DFT results

r2SCAN+rVV10 gives one N2 molecule in Si3N4 (amorphous) (lowest-energy site in one cell, centered 2.16 Å from the nearest atom of the pristine glass, shortest N–N contact 2.33 Å) (remark: not checked against measurements; a learned potential made the glass; for the intact gas, which may also react with the glass) a solution energy (from the free gas, negative if bound) of 2.42 eV and a zero-point correction to the solution energy of 0.08 eV. r2SCAN on r2SCAN+rVV10 geometries predicts that a C atom (in CH3; bonded to 3 H, and to 3 Mo of the surface) of the adsorbed product of the step InMe3 → InMe2* + Me* on pristine Mo(110) (coverage 0.89 × 10¹⁴ cm⁻²) (remark: the product may have lower forms) has a Bader charge of C (ground state) of -0.60 e, a Bader charge of C (with the core hole, counting its charge) of -1.29 e and an adsorbate's gain of Bader electrons with the core hole (which overstates the charge transfer) of 0.67. r2SCAN+rVV10//rev-vdW-DF2 gives W(CH3)6(g) = W(s) + 6 CH3(g) (remark: this method missed its lab check, putting depositions too far uphill) an electronic reaction energy of 6.57 eV, a reaction free energy with each gas at 1 bar (200 °C) of 2.26 eV, a reaction free energy with each gas at 1 bar (300 °C) of 1.48 eV and a reaction free energy with each gas at 1 bar (400 °C) of 0.72 eV. transition-state theory on rev-vdW-DF2//r2SCAN+rVV10 gives the reaction Ru(EtCp)2 → C14H17Ru* + H* (by C-H scission; Ru(EtCp)2 = bis(ethylcyclopentadienyl)ruthenium) at a full inhibitor layer of butylamine (bound by BuNH2 → C4H10N* + ½ H2; 6.1 per nm²), less one molecule per cell, on bare Cu(111) surface (at a gas pressure of 10 Pa, in a 1.48 nm² simulation cell) (remark: not checked against measurements; an unconfirmed saddle; with estimated vibrations) a Arrhenius activation energy of the reaction from the adsorbed state (250 °C) of 2.25 eV, a log10 of the rate constant of the reaction from the adsorbed state in s⁻¹ (250 °C) of -7.8, a log10 of the reverse rate constant in s⁻¹ (250 °C) of 10.0 and a log10 of the reaction probability per collision (250 °C) of -20.7. transition-state theory on r2SCAN+rVV10 gives the reaction O-H* + CoCp2 → O-Co(C5H5)* + CpH (CoCp2 = bis(cyclopentadienyl)cobalt) at a full inhibitor layer of (dimethylamino)trimethylsilane (bound by SiMe3(NMe2) + H* → SiC3H9* + C2H7N; 2.8 per nm²), less one molecule per cell, on amorphous SiO2 with 4.1 OH/nm² (at a gas pressure of 10 Pa, in a 1.45 nm² simulation cell) (remark: not checked against measurements; one patch of a glass that a learned potential made; the slab has a lower form; with estimated vibrations) a log10 of the net rate per site in s⁻¹, ignoring competing reactions (150 °C) of -10.8, a log10 of the net rate per site in s⁻¹, ignoring competing reactions (250 °C) of -9.0 and a log10 of the net rate per site in s⁻¹, ignoring competing reactions (350 °C) of -7.8. r2SCAN predicts that orthorhombic Pca2₁ ZrO2 (coherent with the (111) plane of the polar phase at 0% biaxial strain, in its own most stable orientation) (remark: not checked against measurements) has a shortest edge of the pseudocubic cell of 5.072 Å, a middle edge of the pseudocubic cell of 5.097 Å and a longest edge of the pseudocubic cell of 5.286 Å. r2SCAN+rVV10//rev-vdW-DF2 gives CH3NCO on Ru(10-11) (remark: the same calculation in rev-vdW-DF2 missed its lab check on binding energies) a harmonic free energy of adsorption at 10 Pa (200 °C) of -1.08 eV, a harmonic free energy of adsorption at 10 Pa (300 °C) of -0.80 eV and a harmonic free energy of adsorption at 10 Pa (400 °C) of -0.52 eV. HSE06 predicts that an interstitial Cr atom (Cr(i)) in anatase TiO2 (remark: a lower state may be missing; this method missed its lab check on levels) has a zero phonon line (hole capture at charge +3) of 2.37 eV, a relaxation energy (hole capture at charge +3) of 1.43 eV, a mean phonon energy (hole capture at charge +3) of 69 meV, a lower bound on the Huang Rhys factor (hole capture at charge +3) of 20.8, a classical barrier to nonradiative capture (hole capture at charge +3) of 0.15 eV and an emission peak if radiative (hole capture at charge +3) of 0.94 eV. r2SCAN gives Zn on Ga's site next to interstitial H in InGaZnO4 in P2/m (Ga and Zn ordered in rows, charge 0) a Bader charge of In (one atom 3.1 Å from the defect's centre) of 1.91 e, a Bader charge of O (mean over 2 atoms 3.2 Å from the defect's centre) of -1.28 e, a Bader charge of O (mean over 2 atoms 3.7 Å from the defect's centre) of -1.30 e, a Bader charge of Zn (mean over 2 atoms 3.8 Å from the defect's centre) of 1.34 e, a Bader charge of Zn (mean over 2 atoms 4.0 Å from the defect's centre) of 1.32 e and a Bader charge of O (one atom 4.9 Å from the defect's centre) of -1.31 e. TASK on r2SCAN geometries predicts that SiGe (F-43m) with Pb on 3.12% of the Si sites (7.3×10²⁰ cm⁻³) (ordered alloy, periodic array of neutral dopants, at the undoped r2SCAN lattice, no spin-orbit coupling) (remark: not checked against measurements) has an energy of the conduction valley at L relative to the band edge (undoped host) of 0.541 eV and a change on doping in the energy of the conduction valley at L relative to the band edge of 0.001 eV. RPA+rSE@PBEsol//r2SCAN+rVV10 predicts that Hf(NMe2)4 adsorbed on chlorinated monoclinic HfO2(-111), with 2.3 terminal Cl and 6.9 bridging Cl per nm² (coverage 0.76 per nm², intact) (remark: not checked against measurements; probably bound too strongly, as single excitations are large) has an adsorption energy (negative if bound) of -0.82 eV. HSE06 gives an interstitial Nb atom (Nb(i)) in Si (lowest-energy structure taken separately for each charge) (remark: the spin is unsure) a change in formation energy at a hydrostatic volume change of -1.5% (charge +1, Fermi level at the valence band top) of 91 meV, a change in formation energy at a hydrostatic volume change of +1.5% (charge +1, Fermi level at the valence band top) of -86 meV, a change in formation energy at -2% biaxial strain in the (001) plane in the most favourable orientation (charge +1, Fermi level at the valence band top) of 230 meV, a change in formation energy at +2% biaxial strain in the (001) plane in the most favourable orientation (charge +1, Fermi level at the valence band top) of 8 meV, a change in formation energy at -1% strain under uniaxial stress along [110] in the most favourable orientation (charge +1, Fermi level at the valence band top) of 106 meV and a change in formation energy at +1% strain under uniaxial stress along [110] in the most favourable orientation (charge +1, Fermi level at the valence band top) of 2 meV. PBEsol ΔSCF on r2SCAN+rVV10 geometries predicts that a Ti atom (bonded to 4 Cl, and to O of the surface) of intact adsorbed TiCl4 on amorphous Al2O3 surface with F at an areal density of 7.2 atoms/nm² (coverage 0.90 × 10¹⁴ cm⁻²) (remark: not checked against measurements; one small patch, and a learned potential made the glass; the surface is metastable, as it has a lower form; partly dissociated, with a bond stretched by over 18%; a bond of the surface opens; less sure, as electrons probably drifted into a level that the hole pulls down; less sure for a transition metal in a compound) has a core-level Ti 2p3/2 binding-energy shift (relative to Ti bonded to 4 Cl in gaseous TiCl4) of -0.74 eV. r2SCAN gives Heusler ScCu2In in Fm-3m, No. 225 (remark: not checked against measurements) an electron-phonon coupling constant λ of 0.292, a transport electron-phonon coupling constant λ_tr of 0.324 and a logarithmic average phonon energy ω_log of 13.5 meV. PBEsol ΔSCF on r2SCAN geometries gives an Al–vacancy defect pair (AlZn–VZn) in ZnO (charge -1, atom: O with 3 Zn at 1.88 to 1.89 Å, 2.2 Å from the defect) (remark: such values missed their lab check) a core-level O 1s binding-energy shift (relative to the perfect crystal) of -1.45 eV. harmonic transition-state theory on rev-vdW-DF2 predicts that the elementary step CH2OH* → HCHO* + H* at the Al/Co-terminated (110) surface of CoAl (remark: this method missed its lab check on barriers) has a log10 of the forward rate constant in s⁻¹ (200 °C) of 7.6, a log10 of the forward rate constant in s⁻¹ (300 °C) of 8.6, a log10 of the forward rate constant in s⁻¹ (400 °C) of 9.3 and a log10 of the backward rate constant in s⁻¹ (300 °C, per site at unit coverages) of -0.9. PBE0-D3(BJ)//ωB97X-D3(BJ) predicts that the gas-phase dissociative electron attachment e⁻ + BCl(NMe3) → B(NMe3) + Cl⁻ (remark: not checked against measurements) has a thermochemical threshold energy at 0 K of 1.27 eV. HSE06 on r2SCAN geometries gives an In atom (bonded to 6 O at 2.04 to 2.38 Å) in amorphous In-Ga-Zn oxide (In:Ga:Zn = 1:1:2) (defect-free, quenched sample 1) (remark: such values missed their lab check, which had only other elements; a learned potential made the glass; the sign means little, as η is near 1) a quadrupole coupling C_Q of ¹¹⁵In of -239 MHz. r2SCAN gives an O vacancy with added H and OH near the interface of amorphous SiO2 on amorphous InGaZnO4 (model 2) (d_int = 1.7 Å (in a-SiO2, from interface #1)) (remark: one site in one model; this method missed its lab check) a O-H bond length (charge state 0) of 0.960 Å, a harmonic O-H stretch wavenumber (charge state 0) of 3848 cm-1, an anharmonic O-H stretch wavenumber (charge state 0) of 3682 cm-1, a harmonic O-D stretch wavenumber (charge state 0) of 2801 cm-1 and an anharmonic O-D stretch wavenumber (charge state 0) of 2712 cm-1. a collision-limit estimate on PBE0-D3(BJ) gives the gas-phase reaction BiH2(OSiMe3) → BiH2 + OSiMe3 (remark: not checked against measurements) a log10 of an upper bound on the high-pressure rate constant in s⁻¹ (200 °C) of -13.0, a log10 of an upper bound on the high-pressure rate constant in s⁻¹ (300 °C) of -7.5 and a log10 of an upper bound on the high-pressure rate constant in s⁻¹ (400 °C) of -3.7. PBEsol on rescaled r2SCAN geometries predicts that a free-standing 2.11 nm diameter [100] nanowire of Al in Fm-3m (88 atoms per repeat, 300 K, current along the wire) (remark: not checked against measurements; the k-mesh may miscount a channel) has a ballistic conductance of 47.2 G₀, a ballistic conductance per cross-sectional area of 1.03 ×10¹⁵ S/m², a ratio to the bulk's ballistic conductance per area of 0.666 and a ratio to the bulk's conductivity (at the same constant relaxation time) of 0.534. harmonic transition-state theory on optB88-vdW//rev-vdW-DF2 predicts that CCN(a) → CN(a) + C(a) on a tetragonal MoSi2(112) slab terminated by Si (remark: the same calculation in rev-vdW-DF2 missed its lab check on barriers; the surface itself rearranges) has a log10 of the backward rate constant in s⁻¹ (300 °C, per site at unit coverages) of 4.7. ωB97M-V//ωB97X-D3(BJ) predicts that gaseous NbMe2 (name: dimethylniobium) has a Nb 4d share of the orbital emptied by vertical ionization of 63 %, a Nb 5s share of the orbital emptied by vertical ionization of 28 % and a root-mean-square radius of the orbital emptied by vertical ionization of 1.6 Å. CCSD(T)//ωB97X-D3(BJ) predicts that the gas-phase reaction Al(CH3)3 + Si(NH2)4 → Al(NHSi(NH2)3)(CH3)2 + CH4 (second reactant: a molecular model of an amino group; surface modeled: silicon nitride) (remark: not checked against measurements; the new group bends back onto the metal, which a surface may not allow) has a reaction enthalpy at 298 K of -161.8 kJ/mol. ωB97M-V//ωB97X-D3(BJ) predicts that the gas-phase dissociative electron attachment e⁻ + C2F3Br → CFBr + CF2⁻ (parent molecule: bromotrifluoroethylene) (remark: not checked against measurements) has a thermochemical threshold energy at 0 K of 3.35 eV. ωB97M-V/SMD//B3LYP-D4 with 12 explicit outer waters and a learned potential's vibrations predicts that the aqueous conversion of [Ge(H2SiO4)(OH)4]²⁻ (trigonal bipyramidal, singlet, ligand bound by 1 O, protonated at O ×2) to [Ge(H3SiO4)(OH)5]²⁻ (octahedral, singlet, ligand bound by 1 O, protonated at O ×3) (balanced by liquid water; ligand, in any protonation state: silicate) (remark: not checked against measurements; unsure by about 10 kJ/mol) has a standard Gibbs energy change at 25 °C of 0.0 kJ/mol. PBEsol with a finer k-mesh on r2SCAN+rVV10 geometries predicts that a shorted MIM structure with ruthenium-terminated RuAl(001) plates and a (001)-oriented P4mm KNbO3 insulator (thickness 17 cation planes, terminated by NbO2, RuAl in the CsCl structure strained to match the ferroelectric, abrupt junctions, single-domain state) (remark: the same calculation in HSE06 missed its lab check; the electrode is strained by up to 5.8%; sensitive to the k-mesh; carriers spilled into the film in r2SCAN+rVV10, so barriers and fields reflect a pinned band edge, not the interface) has an electron barrier (interface that the polarization points away from) of 0.28 eV, an electron barrier (interface that the polarization points toward) of -0.28 eV, a hole barrier (interface that the polarization points away from) of 1.26 eV and a hole barrier (interface that the polarization points toward) of 1.82 eV. B2GP-PLYP-D3(BJ)//ωB97X-D3(BJ) predicts that gas-phase dissociative attachment (e + WCl4(NH2) → NH2⁻ + WCl4) (remark: not checked against measurements) has a thermochemical threshold energy at 0 K of 2.58 eV. a mean-field microkinetic model on optB88-vdW//rev-vdW-DF2 (worse than guessing on published processes) predicts that Ir thermal ALD on Ir(111) from the precursor [Ir(acac)(CO)2] with consecutive O2 and NH3 pulses (doses: 10 Pa for 2 s then 100 Pa for 10 s then 100 Pa for 10 s, with 5 s purges, acac: acetylacetonate) (remark: this model missed its lab check; the model has no sink for the precursor's carbon, so any that stays limits growth; no growth of Ir, with solid C favoured; that may be false, as this functional puts deposition too far uphill) has a net Ir growth per cycle (100 °C) of 0.00 atoms/nm². RPBE//r2SCAN+rVV10 gives the reaction BH3(g) → BH2* + H* (dissociative adsorption) at neighbouring atoms of two dimers in one row (bare Ge and bare Ge) on clean Ge(001)-2×1 (2.56 nm² cell) (remark: r2SCAN+rVV10 missed its lab check on barriers) an activation barrier (from the adsorbed state) of 0.66 eV, a transition-state energy (relative to the separated reactants) of -0.21 eV and a reverse barrier of 0.36 eV. PW6B95-D3(BJ)//ωB97X-D3(BJ) predicts that the gas-phase protolysis NiCl2 + N2H4 → Ni(NH2NH)Cl + HCl (remark: the same calculation in ωB97M-V missed its lab check on transition metals' reaction enthalpies; a ground state's spin is unsure) has a reaction enthalpy at 298 K of 48.5 kJ/mol. r2SCAN gives Be-doped monoclinic HfO2 (P21/c) with Be on 3.12% of cation sites and charge-compensating vacancies on 1.56% of O sites (in-plane lattice fixed to the polar phase's (111) plane at +2% biaxial strain, most stable orientation of this phase, one Hf31BeO63 special quasirandom structure) (remark: not checked against measurements) a mean static permittivity (at fixed strain) of 18.8, a static permittivity normal to the film (at fixed strain, with its long axis at about 55° to the film's normal, its twofold axis at about 55° to the film's normal and the normal within its obtuse angle) of 19.0, a mean optical permittivity of 4.61, a lowest principal static permittivity (at fixed strain) of 16.7, a middle principal static permittivity (at fixed strain) of 19.3 and a highest principal static permittivity (at fixed strain) of 20.5.